Simulation summary

With r2SCAN+rVV10, we obtain for lone gold atom on a free-standing one-layer h-BN membrane with a 21.8° pentagon/heptagon tilt grain boundary of the N-N bonded type (landing site when arriving from above) a Bader charge of Au of -0.12 e, a Hirshfeld spin population of Au, N↑ − N↓ of 0.80 Bohr magnetons, a total spin moment of the cell of 1 Bohr magnetons and a nearest-neighbour Au–N distance of 2.37 Å.
With r2SCAN+rVV10, we obtain for one Au adatom on unsupported graphene with one missing C atom, under 4% biaxial tension (adatom at its binding site) a Bader charge of Au of 0.33 e, a Hirshfeld spin population of Au, N↑ − N↓ of 0.35 Bohr magnetons, a total spin moment of the cell of 1 Bohr magnetons and a nearest-neighbour Au–C distance of 1.99 Å.
Calculations on Au_Ta substitutional defect in amorphous Ru37Ta37N26 (average over sites) with DFT (r2SCAN) (remark: a learned potential made the glass) yield a Bader charge of Au of -0.48 e, a volume of the Bader basin of Au of 19.5 Å^3, a magnetic moment on Au of 0.0 Bohr magnetons and a shortest Au–X distance (X = any atom) of 2.31 Å.
Calculations on vacancy-mediated Au diffusion in TaSi2 (P6222, No. 180) (on the Si sublattice, in a pair with one Si vacancy) with DFT (r2SCAN) yield a Bader atomic charge of gold in the transition-state configuration of -1.10 e, a transition-state gold magnetic moment of 0.0 Bohr magnetons, a transition-state relaxation volume of 7.4 Å^3, a shortest Au–Si separation in the transition-state geometry of 2.57 Å and a shortest Au–Ta separation in the transition-state geometry of 2.70 Å.
Calculations on an excess Au atom in non-crystalline Pd78Cu6Si16 (optimized from starting points in the largest free-volume pockets, avg. over sites) with DFT (r2SCAN) (remark: a learned potential made the glass) yield a Bader charge of Au at rest of -0.28 e, an atoms-in-molecules (AIM) volume of Au at its stable site of 17.9 Å^3, a magnetic moment of Au at rest of 0.0 Bohr magnetons and a nearest-neighbor distance of Au in the relaxed structure of 2.54 Å.
With DFT (r2SCAN), we obtain for Au diffusing interstitially in NiSi (Pnma, No. 62) (b is the shortest and c the longest lattice vector) a Bader atomic charge of gold in the transition-state configuration of -1.03 e, a transition-state gold magnetic moment of 0.0 Bohr magnetons, a transition-state relaxation volume of 25.0 Å^3, a shortest Au–Si separation in the transition-state geometry of 2.29 Å and a shortest Au–Ni separation in the transition-state geometry of 2.39 Å.
With DFT (r2SCAN), we obtain for an Au_W center in WSi2 (I4/mmm, No. 139) a Bader charge on Au of -0.83 e, a magnetic moment on the Au atom of 0.0 Bohr magnetons, a defect relaxation volume of 6.5 Å^3, a shortest Au-Si interatomic distance of 2.67 Å and a shortest Au-W interatomic distance of 3.22 Å.
Calculations on Au on Ta's site in amorphous Ta50Si20N30 (mean over sites) with DFT (r2SCAN) (remark: a learned potential made the glass) yield a Bader charge of Au of -0.80 e, a volume of the Bader basin of Au of 20.6 Å^3, a magnetic moment on Au of 0.0 Bohr magnetons and a shortest Au–X distance (X = any atom) of 2.43 Å.
Calculations on an excess Au atom in non-crystalline Ti42C17N41 (optimized from starting points in the largest free-volume pockets, avg. over sites) with DFT (r2SCAN) (remark: a learned potential made the glass) yield a Bader charge of Au at rest of -0.24 e, an atoms-in-molecules (AIM) volume of Au at its stable site of 22.2 Å^3, a magnetic moment of Au at rest of 0.0 Bohr magnetons and a nearest-neighbor distance of Au in the relaxed structure of 2.21 Å.
With DFT (r2SCAN), we obtain for Au on Ta's site in amorphous Ta75Si25 (mean over sites) (remark: a learned potential made the glass) a Bader charge of Au of -1.46 e, a volume of the Bader basin of Au of 21.1 Å^3, a magnetic moment on Au of 0.0 Bohr magnetons and a shortest Au–X distance (X = any atom) of 2.45 Å.
Calculations on vacancy-mediated Au diffusion in Mo2N (I41/amd, No. 141) (on the Mo sublattice, in a pair with one Mo vacancy) with DFT (r2SCAN) yield a Bader atomic charge of gold in the transition-state configuration of -0.71 e, a transition-state gold magnetic moment of 0.02 Bohr magnetons, a transition-state relaxation volume of 3.6 Å^3, a shortest Au–N separation in the transition-state geometry of 2.47 Å and a shortest Au–Mo separation in the transition-state geometry of 2.66 Å.
Calculations on vacancy-mediated Au diffusion in HfN (Fm-3m, No. 225) (on the N sublattice, in a pair with one N vacancy) with DFT (r2SCAN) yield a Bader atomic charge of gold in the transition-state configuration of -1.66 e, a transition-state gold magnetic moment of 0.0 Bohr magnetons, a transition-state relaxation volume of 21.8 Å^3, a shortest Au–Hf separation in the transition-state geometry of 2.30 Å and a shortest Au–N separation in the transition-state geometry of 2.87 Å.
With DFT (r2SCAN), we obtain for an extra Au atom in amorphous W2N (relaxed from the largest voids, mean over sites) (remark: a learned potential made the glass) a Bader charge of Au at rest of -0.66 e, an atoms-in-molecules (AIM) volume of Au at its stable site of 20.4 Å^3, a magnetic moment of Au at rest of 0.0 Bohr magnetons and a nearest-neighbor distance of Au in the relaxed structure of 2.56 Å.
Calculations on one Au atom on a substrate-free 1H-MoSe2 single layer with an isolated Se vacancy in the upper atomic plane of Se (landing site when arriving from above) with r2SCAN+rVV10 yield a Bader charge of Au of -0.31 e, a Hirshfeld spin population of Au, N↑ − N↓ of 0.10 Bohr magnetons, a total spin moment of the cell of 1 Bohr magnetons and a nearest-neighbour Au–Mo distance of 2.70 Å.
With DFT (r2SCAN), we obtain for an extra Au atom in amorphous WN (relaxed from the largest voids, mean over sites) (remark: a learned potential made the glass) an electrons lost by Au at the lowest-barrier hop's transition state (Bader analysis) of -0.43 e, a QTAIM atomic volume of Au at the saddle point of the hop with the smallest migration barrier of 20.4 Å^3, an on-site magnetic moment of gold at the saddle point of the lowest-activation-energy hop of 0.0 Bohr magnetons and a nearest-neighbour distance of Au at the saddle point of the lowest-barrier hop of 2.32 Å.
Calculations on Au adatom on a free-standing GaSe monolayer containing a single top-layer Se vacancy (landing site when arriving from above) with r2SCAN+rVV10 yield a Bader charge of Au of -0.57 e, a Hirshfeld spin population of Au, N↑ − N↓ of 0.25 Bohr magnetons, a total spin moment of the cell of 1 Bohr magnetons and a nearest-neighbour Au–Ga distance of 2.46 Å.